DFT results

DFT-r2SCAN run on melt-quenched amorphous InGaZnO₄ (quench rate 270 K/ps), O atom (bonded to 2 In, 1 Ga and 1 Zn; 2.65 Å from the defect) at interstitial H (charge +1; as a hydroxyl; nearest metals Ga at 2.4 Å, In at 2.6 Å, In at 2.8 Å, Zn at 2.9 Å and Ga at 3.1 Å) (remark: not checked against measurements; a learned potential made the glass; without the cell's charged background, about 0.2 eV higher per unit of positive charge; with the core hole its sign may differ) finished: initial-state O 1s binding energy relative to the average for oxygen in the defect-free film = 0.05 eV, O 1s BE shift (initial state only, same atom, defective minus pristine) = 0.10 eV